First-principles data

Task: estimate the r2SCAN+rVV10 result for a gain peak (mostly the N-H stretch of hydrogen-bonded NH bonded to three Al) in the infrared difference spectrum (after less before, reacting groups only, field normal to the surface, 20 cm-1 line width) of the step O-H* + HfCl4 → O-HfCl3* + HCl on AlN(10-10) passivated with one OH group on every outermost Al and one H atom on every outermost N (supercell cross-section 0.9 nm²) (remark: not checked against measurements; the product may have lower forms).
Answer: IR band strength gained per cell, quoted for a single line with the same peak height 28 km/mol

Q: What does r2SCAN+rVV10 give for a gain peak (mostly the symmetric C-H stretch of CH3 bonded to N) in the infrared difference spectrum (after less before, reacting groups only, field normal to the surface, 20 cm-1 line width) of the step N-H* + Hf(NMe2)4 → N-Hf(NMe2)3* + HNMe2 on β-Si3N4(10-10) surface terminated with 4.5 NH2 and 4.5 NH per nm² (supercell cross-section 1.3 nm²) (remark: not checked against measurements; the product may have lower forms)?
A: The IR band strength gained per cell, quoted for a single line with the same peak height is 180 km/mol.

Q: What does r2SCAN+rVV10 give for a gain peak (mostly the umbrella of CH3 bonded to Si) in the infrared difference spectrum (after less before, reacting groups only, field normal to the surface, 20 cm-1 line width) of the step SiMe3(NMe2) → SiMe3* + NMe2* on InAs(110) (bare) (supercell cross-section 1.6 nm²) (remark: not checked against measurements; the product may have lower forms)?
A: The IR band strength gained per cell, quoted for a single line with the same peak height is 7.1 km/mol.

Q: What does r2SCAN+rVV10 give for a gain peak (mostly the O-H stretch of OH bonded to Hf and Si) in the infrared difference spectrum (after less before, reacting groups only, field normal to the surface, 20 cm-1 line width) of the step O-HfCl2(OH)* + H2O → O-HfCl(OH)2* + HCl (earlier: HfCl4 binds at O-H and loses Cl as HCl, then H2O replaces the grafted group's Cl with OH, releasing HCl) on α-cristobalite SiO2(101) with 4.9 single silanols per nm² (1.6 nm² cell) (remark: not checked against measurements; the product may have lower forms)?
A: The IR band strength gained per cell, quoted for a single line with the same peak height is 4.7 km/mol.

Q: What does r2SCAN+rVV10 give for a gain peak (mostly the O-H stretch of hydrogen-bonded OH bonded to two Hf; the higher in wavenumber of 2 such) in the infrared difference spectrum (after less before, reacting groups only, field normal to the surface, 20 cm-1 line width) of the step O-H* + (O)2HfCl2* → (O)3HfCl* + HCl (earlier: HfCl4 binds at O-H and loses Cl as HCl, then the grafted group loses Cl as HCl to another O-H; one surface proton had also moved) on OH-terminated monoclinic HfO2(001) (7.6 bridging OH nm⁻²) (supercell cross-section 1.1 nm²) (remark: not checked against measurements; the product may have lower forms)?
A: The IR band strength gained per cell, quoted for a single line with the same peak height is 4.1 km/mol.

Task: estimate the r2SCAN+rVV10 result for a gain peak (mostly the antisymmetric deformation of CH3 bonded to C) in the infrared difference spectrum (after less before, reacting groups only, field normal to the surface, 20 cm-1 line width) of the step ZnEt2 → ZnEt* + Et* on bare ruthenium (0001) substrate (supercell cross-section 1.0 nm²) (remark: not checked against measurements; the product may have lower forms).
Answer: IR band strength gained per cell, quoted for a single line with the same peak height 1.7 km/mol

Q: What does r2SCAN+rVV10 give for a gain peak (mostly the rock of CH3 bonded to N; the 3rd highest in wavenumber of 3 such) in the infrared difference spectrum (after less before, reacting groups only, field normal to the surface, 20 cm-1 line width) of the step Si-H* + Hf(NMe2)4 → Si-Hf(NMe2)3* + HNMe2 on 4H-SiC(0001) surface with each topmost Si atom terminated by one H (supercell cross-section 1.0 nm²) (remark: not checked against measurements; the product may have lower forms)?
A: The IR band strength gained per cell, quoted for a single line with the same peak height is 1.1 km/mol.

Q: What does r2SCAN+rVV10 give for a gain peak (mostly the symmetric C-H stretch of CH3 bonded to N) in the infrared difference spectrum (after less before, reacting groups only, field normal to the surface, 20 cm-1 line width) of the step N-H* + Hf(NEtMe)4 → N-Hf(NEtMe)3* + HNEtMe on Si(100)-(2×1) with 0.5 ML NH2 and 0.5 ML H (one of each on every dimer, NH2 all on one side of the row) (supercell cross-section 1.2 nm²) (remark: not checked against measurements; the product may have lower forms)?
A: The IR band strength gained per cell, quoted for a single line with the same peak height is 95 km/mol.

Q: What does r2SCAN+rVV10 give for a gain peak (mostly the symmetric C-H stretch of CH3 bonded to Pt) in the infrared difference spectrum (after less before, reacting groups only, field normal to the surface, 20 cm-1 line width) of the step Pt(MeCp)Me3 → Pt(MeCp)Me2* + Me* on bare Mo(110) (1.1 nm² cell) (remark: not checked against measurements; other bonds also changed, which the equation doesn't show; the product may have lower forms)?
A: The IR band strength gained per cell, quoted for a single line with the same peak height is 28 km/mol.

Q: What does r2SCAN+rVV10 give for a gain peak (mostly the antisymmetric C-H stretch of CH3 bonded to Si; the lower in wavenumber of 2 such) in the infrared difference spectrum (after less before, reacting groups only, field normal to the surface, 20 cm-1 line width) of the step SiMe3(NMe2) → SiMe3* + NMe2* on bare rhodium (111) substrate (supercell cross-section 1.0 nm²) (remark: not checked against measurements; the product may have lower forms)?
A: The IR band strength gained per cell, quoted for a single line with the same peak height is 8.3 km/mol.

Task: estimate the r2SCAN+rVV10 result for a gain peak (mostly the antisymmetric C-H stretch of CH3 bonded to C) in the infrared difference spectrum (after less before, reacting groups only, field normal to the surface, 20 cm-1 line width) of the step Ru(EtCp)2 → C14H17Ru* + H* (Ru(EtCp)2 dissociates at a C-H bond of an ethyl's CH3) on p(2×2)-O on Ir(111) at a quarter monolayer in fcc hollows (supercell cross-section 1.0 nm²) (remark: not checked against measurements; the product may have lower forms).
Answer: IR band strength gained per cell, quoted for a single line with the same peak height 3.2 km/mol

Task: estimate the r2SCAN+rVV10 result for a gain peak (mostly the O-H stretch of hydrogen-bonded OH bonded to two Al and Ru) in the infrared difference spectrum (after less before, reacting groups only, field normal to the surface, 20 cm-1 line width) of the step Ru(chd)(CO)3 → Ru(chd)(CO)2* + CO (chd = 1,3-cyclohexadiene) on (0001)-oriented α-Al2O3 with a hydroxylated surface (15.3 bridging OH sites/nm²) (supercell cross-section 1.4 nm²) (remark: not checked against measurements; the product may have lower forms).
Answer: IR band strength gained per cell, quoted for a single line with the same peak height 15 km/mol